Computed values

Within HSE06+SOC, CB electrons in CdZn₇Se₈ [F4̄3m] is found to have a maximum power factor per unit relaxation time (PF/τ) at 300 K of 1.5 ×10¹⁰ W/(m K² s), a maximum power factor per unit relaxation time (PF/τ) at 600 K of 4.0 ×10¹⁰ W/(m K² s) and a maximum power factor per unit relaxation time (PF/τ) at 900 K of 7.2 ×10¹⁰ W/(m K² s). Within DFT (r2SCAN), LaRh2Si2 [I4/mmm] is found to have a √⟨u_c²⟩ of La at 298 K of 0.072 Å, a La RMS displacement ⊥ c at 298 K of 0.071 Å, a √⟨u_c²⟩ of Rh at 298 K of 0.071 Å, a Rh RMS displacement ⊥ c at 298 K of 0.058 Å, a √⟨u_c²⟩ of Si at 298 K of 0.085 Å and a Si RMS displacement ⊥ c at 298 K of 0.067 Å. Within r2SCAN+rVV10, CrPTeS₃ [C2/m] (for T = 300 K) is found to have a median group velocity of heat-carrying phonons along the direction of lowest thermal conductivity of 1.2 km/s and a median lifetime of heat-carrying phonons along the direction of lowest thermal conductivity of 43 ps. Within DFT (r2SCAN), LiBa₄Sb₃O₁₂ [Im3̄m] is found to have an E_hull of 0.0 meV/atom, a cohesive energy of 4.95 eV per atom, a theoretical density of 6.61 g/cm^3 and a formation energy E_f calculated with spin–orbit coupling (SOC) of -2.376 eV per atom.